Calculated properties

Within PBEsol, IrTi<sub>4</sub>Al<sub>5</sub> (P4/mmm, #123) is found to have an energy of formation of -0.50 eV per atom.

Within HSE06, Cu2ScIn5P4S4 (I-42m) is found to have an energy of formation of -0.55 eV per atom.

Within r2SCAN+D3(BJ), WRe<sub>2</sub>S<sub>6</sub> (P-6m2, #187) is found to have an energy of formation of -0.57 eV per atom.

Within PBEsol, NbMoCdC (P-3m1, #164) is found to have an energy of formation of -0.21 eV per atom.

Cd<sub>6</sub>S<sub>5</sub>Te (C2, #5) was studied in vdW-DF-cx (remark: doubtful: it includes the strain energy of another functional's geometry), where its energy of formation equals -0.59 eV per atom.

Within r2SCAN, Ga<sub>5</sub>Al<sub>3</sub>Sb<sub>5</sub>As<sub>3</sub> (Pm, #6) is found to have an energy of formation of -0.18 eV per atom.

Within PET-MAD-S 1.6 (machine-learned potential), Ag<sub>7</sub>Al (P-1, #2) is found to have an energy of formation of 0.00 eV per atom.

CaFePdGe2 (I-4m2) was studied in r2SCAN (remark: not the ground state), where its energy of formation equals -0.50 eV per atom.

Pb<sub>2</sub>ZnOsO<sub>6</sub> (I4/m, #87) was studied in r2SCAN, where its energy of formation equals -1.27 eV per atom.

Within MACE-MPA-0 (machine-learned potential), PbNa<sub>2</sub>GeO<sub>4</sub> (I222, #23) is found to have an energy of formation of -1.67 eV per atom.

Within HSE06, Be<sub>2</sub>Si<sub>2</sub>P<sub>3</sub>Bi (C2, #5) is found to have an energy of formation of -0.19 eV per atom.

In<sub>2</sub>SnSTe<sub>2</sub> (P3m1, #156) was studied in MACE-MPA-0 (machine-learned potential), where its energy of formation equals -0.33 eV per atom.